DFT results

Ni3Sn in P6_3/mmc was studied in PBEsol with spin–orbit coupling, where its highest phonon energy equals 34 meV. Ti6CO2 in P-31m was studied in r2SCAN, where its mean on site force constant (Ti) equals 181 N/m, its mean on site force constant (C) equals 240 N/m and its mean on site force constant (O) equals 183 N/m.